First-principles data

At the r²SCAN+rVV10 level, Fd-3m ScNi2(100) on I41/a ZrGeO4(001) shows a shortest distance across of 2.00 Å and an interface dipole of -1.30 eV.
At the r²SCAN+rVV10 level, Cmcm NiB(010) on Ia-3 Dy2O3(110) shows a shortest distance across of 1.93 Å and an interface dipole of 1.92 eV.
According to r²SCAN+rVV10, a film of NbP(101) on CuCrO$_2$(11$\bar{2}$0) has a shortest distance across of 2.05 Å and an interface dipole of 0.495 eV.
At the r²SCAN+rVV10 level, a film of V$_2$C(110) on cubic C(110) shows a shortest distance across of 2.01 Å.